Simulation summary

Nb substituting for Zr (site 1 of 2) in Zr4ZnGaC2 in P-6m2 (1 in 16) was studied in r2SCAN+D3(BJ)-ATM, where its density of states within about 0.4 eV of the Fermi level equals 0.503 states/eV per atom. Within DFT-PBEsol, YScAl₂ in P4/mmm is found to have a volume of 21 Å³/atom. A sheet of Hf3Ti2S5Se5 in Cm (2 layers) was studied in rVV10, where its ionization energy equals 5.7 eV. Zn5CdS2SeTe3 in Cm was studied in DFT-PBEsol, where its mean electron mass equals 0.10 m_e. Mg₄La₂PdPt in Amm2 was studied in DFT (r2SCAN), where its bulk modulus equals 60 GPa. A (110) slab of HfCoNiIn in F-43m (8.7 Å film) was studied in DFT-PBEsol, where its density of states within about 0.2 eV of the Fermi level equals 0.819 states/eV per atom and its largest spin moment on one atom equals 0.000 μB. La₂Fe₂CoPtB₄ in C222 was studied in SevenNet-l3i5 (machine-learned potential), where its transverse speed of sound in a polycrystal equals 2.518 km/s and its elastic Debye temperature equals 342.5 K. A Ca substitutional on La in Sr₂LaTaO₆ in P2₁/c (1 in 4) was studied in r2SCAN+D3(BJ), where its substitution energy equals 3.2 eV. The (100) surface of Ti3CN2 in P4/nmm (4.5 Å film) was studied in hybrid DFT (HSE06) (remark: doubtful: it includes the strain energy of another functional's geometry), where its surface energy equals 3.5 J/m2. Within SevenNet-0+D3(BJ) (machine-learned potential), a sheet of Hf2ZrSn2S10 in Cm (1 layer) is found to have an energy of formation of -1.1 eV/atom. MnCo₂In in Fm-3m was studied in DFT (LDA), where its net moment equals 1.1 μB/atom. A (100) film of LaPdSb₂ (about 9 Å thick, with As for the outermost Sb) was studied in hybrid DFT (HSE06), where its work function equals 3.7 eV.